{"compound": "AgZn2GaSe4", "space_group": "I-42m, tetragonal", "system": "p-type conduction", "method": "r²SCAN + spin-orbit coupling", "highest power factor normalised by the relaxation time at 300 K [×10¹⁰ W/(m K² s)]": 9.5, "highest power factor normalised by the relaxation time at 600 K [×10¹⁰ W/(m K² s)]": 31, "highest power factor normalised by the relaxation time at 900 K [×10¹⁰ W/(m K² s)]": 49}
{"compound": "Mg2ScTaN4", "space_group": "P2/m, monoclinic", "method": "r2SCAN", "remark": "has imaginary modes", "ε∞": 7.92, "real part of the refractive index": 2.82, "optical birefringence": 0.505, "optical reflectivity at photon energies below Eg": 0.226, "electronic part of the polarisability (αel) [Å³ per formula unit]": 14.2, "maximum polar-mode LO frequency ωLO [1/cm]": 709}
{"compound": "3R-MoS2", "system": "negative charge carriers (e⁻)", "method": "HSE06 + spin-orbit coupling", "highest power factor normalised by the relaxation time at 300 K [×10¹⁰ W/(m K² s)]": 23, "highest power factor normalised by the relaxation time at 600 K [×10¹⁰ W/(m K² s)]": 61, "highest power factor normalised by the relaxation time at 900 K [×10¹⁰ W/(m K² s)]": 97}
{"compound": "antiperovskite Y3AlC", "system": "negative charge carriers (e⁻)", "method": "r²SCAN + spin-orbit coupling", "remark": "The undoped crystal's own electrons and holes change the coefficient by 10 μV/K or more up to 10²⁰ per cm³ at 300 K, up to 10²⁰ at 600 K and up to 10²¹ at 900 K, and the second set's often at heavier doping and lower temperature too. Those values hang on the overlap, and on giving electrons and holes the same relaxation time. r2SCAN can close a real gap. HSE06 gives these bands no gap", "Seebeck coefficient at 900 K and a carrier concentration of 1e+18 cm⁻³ [μV/K]": -22, "Seebeck coefficient at 900 K and a carrier concentration of 1e+19 cm⁻³ [μV/K]": -24, "Seebeck coefficient at 900 K and a carrier concentration of 1e+20 cm⁻³ [μV/K]": -37, "Seebeck coefficient at 900 K and a carrier concentration of 1e+21 cm⁻³ [μV/K]": -84}
{"compound": "Sm2TiO5", "space_group": "Pnma, orthorhombic", "method": "r2SCAN", "remark": "4f levels left out", "energy above hull (E_hull) [meV per atom]": 0.0, "crystallographic density Dx [g/cc]": 6.25}
{"compound": "Pb2O3", "space_group": "P2_1/c, monoclinic", "system": "300 K", "method": "r2SCAN", "third-order force as a percentage of the second-order force for classical thermal displacements": 18, "percent 4-phonon contribution to τ⁻¹ of heat-carrying phonons": 9, "coherences' conductivity κC as a percentage of total lattice thermal conductivity": 19}
{"compound": "ordered Ga0.75Al0.25N", "space_group": "P-43m, cubic", "method": "r2SCAN", "maximum phonon frequency [1/cm]": 792, "highest long-wavelength LO phonon frequency ωLO [1/cm]": 792, "DOS-weighted average phonon frequency ωav [1/cm]": 449, "Debye temperature from the mean lattice vibrational frequency [K]": 861, "largest frequency gap in the phonon band structure [1/cm]": 138, "zero-point vibrational energy [meV per atom]": 83.5}
{"compound": "SmOCl", "space_group": "P4/nmm", "system": "holes", "method": "HSE06", "Seebeck coefficient at 900 K and a carrier concentration of 1e+18 cm⁻³ [μV/K]": 860, "Seebeck coefficient at 900 K and a carrier concentration of 1e+19 cm⁻³ [μV/K]": 661, "Seebeck coefficient at 900 K and a carrier concentration of 1e+20 cm⁻³ [μV/K]": 463, "Seebeck coefficient at 900 K and a carrier concentration of 1e+21 cm⁻³ [μV/K]": 268}